DFT results

Task: estimate the r2SCAN meta-GGA result for (Y,Ta)-codoped HfO2 in the non-polar Pbcn phase, with Y on 6.25% and Ta on 6.25% of cation sites (lattice-matched to the polar phase's (001) plane under -2% biaxial strain, own minimum-energy orientation, cation disorder from a single Hf28Y2Ta2O64 SQS) (remark: not checked against measurements).
Answer: shortest axis of the pseudocubic unit cell 4.941 Å, second-longest pseudocubic lattice parameter 5.150 Å and max(apc, bpc, cpc) 5.760 Å

Task: estimate the r2SCAN meta-GGA result for antipolar orthorhombic (Pbca) HfO2 with Mg on 6.25% of the cation sites and Ta on 12.5% of the cation sites (stress-free, one quasi-random Hf26Ta4Mg2O64 cell) (remark: not checked against measurements).
Answer: shortest axis of the pseudocubic unit cell 4.983 Å, second-longest pseudocubic lattice parameter 5.045 Å and max(apc, bpc, cpc) 5.207 Å

Task: estimate the DFT-LDA result for HfO2 in the antipolar orthorhombic Pbca structure with a non-compensated O vacancy content of 3.12% (per O site) (lattice-matched to the (111) plane of the polar phase at 0% biaxial strain, in its own lowest-energy orientation, Hf32O62 supercell) (remark: not checked against measurements).
Answer: shortest axis of the pseudocubic unit cell 4.957 Å, second-longest pseudocubic lattice parameter 4.979 Å and max(apc, bpc, cpc) 5.180 Å

Q: What does DFT-LDA give for antipolar orthorhombic (Pbca) HfO2 with Al on 12.5% of the cation sites and compensating vacancies on 3.12% of the O sites (clamped to the polar phase's (111) plane at -2% biaxial strain, in its own lowest orientation, one quasi-random Hf28Al4O62 cell) (remark: not checked against measurements)?
A: The shortest axis of the pseudocubic unit cell is 4.892 Å, the second-longest pseudocubic lattice parameter is 4.941 Å and the max(apc, bpc, cpc) is 5.117 Å.

Task: estimate the DFT (PBEsol) result for La-doped polar orthorhombic HfO2 (Pca2₁) with La on 6.25% of cation sites and charge-compensating vacancies on 1.56% of O sites (lattice-matched to the polar phase's (111) plane under -2% biaxial strain, own minimum-energy orientation, cation disorder from a single Hf30La2O63 SQS) (remark: not checked against measurements).
Answer: shortest axis of the pseudocubic unit cell 5.030 Å, second-longest pseudocubic lattice parameter 5.066 Å and max(apc, bpc, cpc) 5.216 Å

Task: estimate the DFT (PBEsol) result for antipolar orthorhombic (Pbca) HfO2 with La on 12.5% of the cation sites and compensating vacancies on 3.12% of the O sites, with the dopants filling adjacent cation planes in turn, normal to the polar phase's a axis (stress-free, Hf28La4O62 cell) (remark: not checked against measurements).
Answer: shortest axis of the pseudocubic unit cell 5.059 Å, second-longest pseudocubic lattice parameter 5.121 Å and max(apc, bpc, cpc) 5.292 Å

Task: estimate the DFT (PBEsol) result for HfO2 in the tetragonal P42/nmc phase with 6.25% aluminum and 3.12% tungsten substitution on the cation sublattice (fully relaxed Hf29Al2WO64 supercell, one special quasi-random structure) (remark: not checked against measurements; the tetragonal cell is distorted, and is tetragonal only on average).
Answer: shortest axis of the pseudocubic unit cell 5.033 Å, second-longest pseudocubic lattice parameter 5.056 Å and max(apc, bpc, cpc) 5.206 Å

Q: What does r2SCAN+rVV10 give for antipolar orthorhombic (Pbca) Hf0.5Zr0.5O2 with Gd on 12.5% of the cation sites and compensating vacancies on 3.12% of the O sites (clamped to the polar phase's (001) plane at +2% biaxial strain, in its own lowest orientation, one quasi-random Hf14Zr14Gd4O62 cell) (remark: not checked against measurements)?
A: The shortest axis of the pseudocubic unit cell is 5.006 Å, the second-longest pseudocubic lattice parameter is 5.189 Å and the max(apc, bpc, cpc) is 5.373 Å.

Q: What does r2SCAN+rVV10 give for Ga-doped polar orthorhombic ZrO2 (Pca2₁) with Ga on 6.25% of cation sites and charge-compensating vacancies on 1.56% of O sites (lattice-matched to the polar phase's (001) plane under +3% biaxial strain, own minimum-energy orientation, cation disorder from a single Zr30Ga2O63 SQS) (remark: not checked against measurements)?
A: The shortest axis of the pseudocubic unit cell is 4.961 Å, the second-longest pseudocubic lattice parameter is 5.202 Å and the max(apc, bpc, cpc) is 5.419 Å.

Task: estimate the r2SCAN+rVV10 result for Al-substituted Pbca Hf0.25Zr0.75O2 (antipolar orthorhombic), Al/(all cations) = 6.25%, compensating O vacancy site fraction = 1.56% (fully relaxed Zr23Hf7Al2O63 supercell, one special quasi-random structure) (remark: not checked against measurements).
Answer: shortest axis of the pseudocubic unit cell 5.010 Å, second-longest pseudocubic lattice parameter 5.069 Å and max(apc, bpc, cpc) 5.219 Å

Task: estimate the DFT-LDA result for Lu-substituted Pbca HfO2 (antipolar orthorhombic), Lu/(all cations) = 6.25%, compensating O vacancy site fraction = 1.56% (lattice-matched to the polar phase's (111) plane under +2% biaxial strain, own minimum-energy orientation, cation disorder from a single Hf30Lu2O63 SQS) (remark: not checked against measurements).
Answer: shortest axis of the pseudocubic unit cell 5.010 Å, second-longest pseudocubic lattice parameter 5.065 Å and max(apc, bpc, cpc) 5.219 Å

Task: estimate the DFT (PBEsol) result for antipolar orthorhombic (Pbca) HfO2 with Al on 3.12% of the cation sites and V on 3.12% of the cation sites (stress-free, one quasi-random Hf30AlVO64 cell) (remark: not checked against measurements).
Answer: shortest axis of the pseudocubic unit cell 4.973 Å, second-longest pseudocubic lattice parameter 5.030 Å and max(apc, bpc, cpc) 5.192 Å

Task: estimate the DFT (PBEsol) result for Mg-substituted Pbca Hf0.5Zr0.5O2 (antipolar orthorhombic), Mg/(all cations) = 6.25%, compensating O vacancy site fraction = 3.12% (lattice-matched to the polar phase's (001) plane under +2% biaxial strain, own minimum-energy orientation, cation disorder from a single Hf15Zr15Mg2O62 SQS) (remark: not checked against measurements).
Answer: shortest axis of the pseudocubic unit cell 4.937 Å, second-longest pseudocubic lattice parameter 5.141 Å and max(apc, bpc, cpc) 5.318 Å

Q: What does DFT (PBEsol) give for antipolar orthorhombic (Pbca) HfO2 with Se on 1.56% of the anion sites (σ = 0, Hf32O63Se supercell) (remark: not checked against measurements)?
A: The shortest axis of the pseudocubic unit cell is 5.015 Å, the second-longest pseudocubic lattice parameter is 5.059 Å and the max(apc, bpc, cpc) is 5.241 Å.

Task: estimate the DFT (PBEsol) result for antipolar orthorhombic (Pbca) Hf0.5Zr0.5O2 with Si on 3.12% of cation sites and uncompensated O vacancies on 3.12% of O sites (fully relaxed Zr16Hf15SiO62 supercell, one special quasi-random structure) (remark: not checked against measurements; an electronic state is unsure).
Answer: shortest axis of the pseudocubic unit cell 5.002 Å, second-longest pseudocubic lattice parameter 5.028 Å and max(apc, bpc, cpc) 5.237 Å

Q: What does r2SCAN+rVV10 give for (Sc,W)-codoped ZrO2 in the non-polar Pbcn phase, with Sc on 12.5% and W on 6.25% of cation sites (fully relaxed Zr26Sc4W2O64 supercell, one special quasi-random structure) (remark: not checked against measurements)?
A: The shortest axis of the pseudocubic unit cell is 4.985 Å, the second-longest pseudocubic lattice parameter is 5.176 Å and the max(apc, bpc, cpc) is 5.630 Å.

Q: What does r2SCAN meta-GGA give for Ba-substituted Pbca HfO2 (antipolar orthorhombic), Ba/(all cations) = 6.25%, compensating O vacancy site fraction = 3.12% (lattice-matched to the polar phase's (001) plane under -2% biaxial strain, own minimum-energy orientation, cation disorder from a single Hf30Ba2O62 SQS) (remark: not checked against measurements)?
A: The shortest axis of the pseudocubic unit cell is 4.929 Å, the second-longest pseudocubic lattice parameter is 5.189 Å and the max(apc, bpc, cpc) is 5.289 Å.

Task: estimate the DFT (PBEsol) result for oxygen-deficient ferroelectric o-phase ZrO2 (Pca2_1), uncompensated, O-site vacancy fraction 1.56% (lattice-matched to the (111) plane of the polar phase at 0% biaxial strain, in its own lowest-energy orientation, Zr32O63 supercell) (remark: not checked against measurements).
Answer: shortest axis of the pseudocubic unit cell 5.052 Å, second-longest pseudocubic lattice parameter 5.062 Å and max(apc, bpc, cpc) 5.252 Å

Q: What does r2SCAN+rVV10 give for antipolar Pbca ZrO2 co-doped with 6.25% Al on the cation sublattice and 3.12% Cl on the anion sublattice (fully relaxed Zr30Al2O62Cl2 supercell, one special quasi-random structure) (remark: not checked against measurements)?
A: The shortest axis of the pseudocubic unit cell is 5.025 Å, the second-longest pseudocubic lattice parameter is 5.099 Å and the max(apc, bpc, cpc) is 5.285 Å.

Task: estimate the r2SCAN meta-GGA result for Hf0.5Zr0.5O2 in the tetragonal P42/nmc phase with 6.25% scandium and 6.25% phosphorus substitution on the cation sublattice (fully relaxed Hf14Zr14Sc2P2O64 supercell, one special quasi-random structure) (remark: not checked against measurements; the tetragonal cell is distorted, and is tetragonal only on average).
Answer: shortest axis of the pseudocubic unit cell 5.076 Å, second-longest pseudocubic lattice parameter 5.101 Å and max(apc, bpc, cpc) 5.197 Å

Q: What does DFT-LDA give for antipolar o-Hf0.5Zr0.5O2 (Pbca) with 6.25% of cation sites occupied by Ba and 12.5% by Ta (fully relaxed Hf13Zr13Ta4Ba2O64 supercell, one special quasi-random structure) (remark: not checked against measurements)?
A: The shortest axis of the pseudocubic unit cell is 5.000 Å, the second-longest pseudocubic lattice parameter is 5.044 Å and the max(apc, bpc, cpc) is 5.224 Å.

Q: What does r2SCAN meta-GGA give for vacancy-compensated P21/c ZrO2 with 12.5 cation% Al and 3.12% of the O sites empty (dopants filling adjacent cation layers in sequence, layer normal along c of the polar phase) (σ = 0, Zr28Al4O62 supercell) (remark: not checked against measurements; the monoclinic phase is strongly distorted)?
A: The shortest axis of the pseudocubic unit cell is 5.111 Å, the second-longest pseudocubic lattice parameter is 5.154 Å and the max(apc, bpc, cpc) is 5.349 Å.

Q: What does r2SCAN meta-GGA give for terbium-doped tetragonal ZrO2 (space group P42/nmc) with Tb on 12.5% of its cation sites and compensating vacancies on 3.12% of its O sites (fully relaxed Zr28Tb4O62 supercell, one special quasi-random structure) (remark: not checked against measurements)?
A: The shortest axis of the pseudocubic unit cell is 5.147 Å, the second-longest pseudocubic lattice parameter is 5.149 Å and the max(apc, bpc, cpc) is 5.181 Å.

Q: What does DFT-LDA give for antipolar orthorhombic (Pbca) ZrO2 with Mg on 3.12% of the cation sites and Mo on 3.12% of the cation sites (stress-free, one quasi-random Zr30MgMoO64 cell) (remark: not checked against measurements)?
A: The shortest axis of the pseudocubic unit cell is 4.977 Å, the second-longest pseudocubic lattice parameter is 5.024 Å and the max(apc, bpc, cpc) is 5.199 Å.

Task: estimate the DFT-LDA result for P42/nmc-phase HfO2 with 3.12% Sr cation substitution, charge-compensated by vacancies on 1.56% of O sites, plus uncompensated vacancies on another 1.56% of O sites (fully relaxed Hf31SrO62 supercell, one special quasi-random structure) (remark: not checked against measurements; the tetragonal cell is distorted, and is tetragonal only on average).
Answer: shortest axis of the pseudocubic unit cell 5.035 Å, second-longest pseudocubic lattice parameter 5.037 Å and max(apc, bpc, cpc) 5.086 Å

Q: What does DFT (PBEsol) give for (La,Nb)-codoped HfO2 in the non-polar Pbcn phase, with La on 6.25% and Nb on 6.25% of cation sites (lattice-matched to the polar phase's (001) plane under 0% biaxial strain, own minimum-energy orientation, cation disorder from a single Hf28La2Nb2O64 SQS) (remark: not checked against measurements)?
A: The shortest axis of the pseudocubic unit cell is 5.056 Å, the second-longest pseudocubic lattice parameter is 5.252 Å and the max(apc, bpc, cpc) is 5.604 Å.

Task: estimate the DFT-LDA result for Nd-doped polar orthorhombic ZrO2 (Pca2₁) with Nd on 6.25% of cation sites and charge-compensating vacancies on 1.56% of O sites (lattice-matched to the polar phase's (001) plane under +2% biaxial strain, own minimum-energy orientation, cation disorder from a single Zr30Nd2O63 SQS) (remark: not checked against measurements).
Answer: shortest axis of the pseudocubic unit cell 4.973 Å, second-longest pseudocubic lattice parameter 5.140 Å and max(apc, bpc, cpc) 5.339 Å

Q: What does DFT-LDA give for Sc-substituted Pbca HfO2 (antipolar orthorhombic), Sc/(all cations) = 6.25%, compensating O vacancy site fraction = 1.56% (lattice-matched to the polar phase's (111) plane under -2% biaxial strain, own minimum-energy orientation, cation disorder from a single Hf30Sc2O63 SQS) (remark: not checked against measurements)?
A: The shortest axis of the pseudocubic unit cell is 4.921 Å, the second-longest pseudocubic lattice parameter is 4.978 Å and the max(apc, bpc, cpc) is 5.138 Å.

Q: What does DFT (PBEsol) give for tetragonal (P42/nmc) ZrO2 with Ca on 6.25% of the cation sites and Nb on 12.5% of the cation sites (stress-free, one quasi-random Zr26Nb4Ca2O64 cell) (remark: not checked against measurements)?
A: The shortest axis of the pseudocubic unit cell is 5.065 Å, the second-longest pseudocubic lattice parameter is 5.084 Å and the max(apc, bpc, cpc) is 5.215 Å.

Task: estimate the DFT (PBEsol) result for tetragonal (P42/nmc) HfO2 with Sc on 12.5% of the cation sites and W on 6.25% of the cation sites (stress-free, one quasi-random Hf26Sc4W2O64 cell) (remark: not checked against measurements; the tetragonal cell is distorted, and is tetragonal only on average).
Answer: shortest axis of the pseudocubic unit cell 5.040 Å, second-longest pseudocubic lattice parameter 5.067 Å and max(apc, bpc, cpc) 5.191 Å

Task: estimate the r2SCAN meta-GGA result for antipolar orthorhombic (Pbca) ZrO2 with La on 6.25% of the cation sites and Nb on 6.25% of the cation sites (clamped to the polar phase's (001) plane at 0% biaxial strain, in its own lowest orientation, one quasi-random Zr28La2Nb2O64 cell) (remark: not checked against measurements).
Answer: shortest axis of the pseudocubic unit cell 5.078 Å, second-longest pseudocubic lattice parameter 5.108 Å and max(apc, bpc, cpc) 5.312 Å

Task: estimate the r2SCAN meta-GGA result for monoclinic (P21/c) Hf0.5Zr0.5O2 with Ba on 3.12% of the cation sites and W on 3.12% of the cation sites (stress-free, one quasi-random Hf15Zr15BaWO64 cell) (remark: not checked against measurements).
Answer: shortest axis of the pseudocubic unit cell 5.158 Å, second-longest pseudocubic lattice parameter 5.225 Å and max(apc, bpc, cpc) 5.310 Å